First-principles data

BaFeON [#4] / r2SCAN / area of the smallest cell lattice-matched to iron (001) to within 2%: 131 Å² / strain ε at the optimal simple lattice match with Fe(001): 6.0 %